Computed values

Crystal  Space group  Method  E_mix (ref. Ag2SiTe3 and Ag2SiSe3, both Imm2) [meV/atom]
Ag4Si2TeSe5  Cm, No. 8  r²SCAN  -9.707
Ag4Si2Te5Se  Cm, No. 8  r²SCAN  21.66
Ag2SiTeSe2  Imm2  r2SCAN+D3(BJ)  -20.16